With PBEsol+SOC, we obtain for MgZnSSe (Pmm2) (-1% uniaxial strain along [001]) a hole mass (harmonic mean over directions) of 0.413 m_e.